Computed values

PET-MAD-S 1.6 (machine-learned potential) run on ZnAg6Ca2 (P-3m1) finished: formation energy = -0.2 eV per atom
DFT (PBEsol) run on Ni8Ge (I4/mmm), neutral nickel vacancy (V_Ni) (next to 2 Ge and 10 Ni), supercell size: 27 atoms (remark: doubtful: the average over energy may be far from the value at the Fermi level itself, and can even change the other way) finished: spin polarisation near the Fermi level = -29.13 %
r2SCAN+SOC run on AlAg (R-3m), aluminum-site cadmium (Cd_Al) (next to 3 Ag and 9 Al), 1 of 16 replaced finished: density of states within about 0.4 eV of the Fermi level = 0.275 states/eV per atom
TM run on ZnCuHf4 (P4/mmm), (110) slab, d_slab = 6.7 Å finished: work function = 4.2 eV
DFT (PBEsol) run on PdBaSe2 (Cmcm) finished: elastic Debye temperature = 184.7 K
HSE12 run on Pt3Al2 (P63/mmc), (0001) surface, 19.4 Å film finished: calculated band gap = 0.0 eV
HSE06 hybrid DFT run on hexagonal InNi3, nickel-site cobalt (Co_Ni), 1 of 18 replaced finished: density of states within about 0.4 eV of the Fermi level = 0.330 states/eV per atom, spin polarisation near the Fermi level = -21.27 %, net spin moment of the cell = 11.1 μB, largest spin moment on one atom = 2.163 μB
HSE06+D3(BJ) run on RhPoAt (C2/m), two-dimensional crystal, 1L finished: calculated smallest direct gap = 1.618 eV
PET-MAD-S 1.6 (machine-learned potential) run on ordered Ta1.5Nb2.5W3 (Amm2) finished: volume = 17 Å³ per atom
HISS run on Zn2Cu2Sr3As4 (P-3m1), neutral arsenic vacancy (V_As) (4-fold site), supercell size: 33 atoms finished: density of states within about 0.4 eV of the Fermi level = 0.116 states/eV per atom
r2SCAN meta-GGA run on PtRh2Y (C2/m) finished: lattice constant a = 9.097 Å, lattice constant b = 5.252 Å, lattice constant c = 9.272 Å
DFT-LDA run on CaZn2Al2 (P4/nmm) finished: density of states within about 0.4 eV of the Fermi level = 0.340 states/eV per atom
AM05 run on alpha-Ga2O3, oxygen-site bromine (Br_O), 1 of 24 replaced (remark: doubtful: it includes the strain energy of another functional's geometry) finished: substitution energy = 6.3 eV
DFT (PBEsol) run on Nb13Pd3 (Amm2), Hf substituting for Nb (site 5 of 7), 1 in 26 finished: substitution energy = -0.1 eV
r2SCAN+SOC run on LaIr3Pt2 (P6/mmm) finished: density of states within about 0.4 eV of the Fermi level = 0.817 states/eV per atom
DFT (PBEsol) run on BaIn6Al2 (P4/mmm) finished: density = 6.285 g/cm³, mean distance to the nearest neighbour = 2.975 Å, lattice constant a = 4.648 Å, lattice constant c = 10.77 Å, mean distance from Al to its 5 nearest neighbours = 2.810 Å